[DFT-PBEsol] SnSiTe, Ge_Si in a sheet, doped with 12.5% germanium: vertical distance between the top and bottom atoms = 7.779 Å, average distance from the impurity site to the 4 nearest atoms = 2.695 Å, relative change in area per atom = 1.323 %
[DFT-PBEsol] Mg3H2Cl4, slab model of the (100) surface, around 7 Å in thickness, indices relative to the ordered structure's axes, outermost Cl exchanged for Br: vertical distance between the top and bottom atoms = 7.981 Å, separation between a replacement atom and the closest atom in the rest of the thin film = 2.471 Å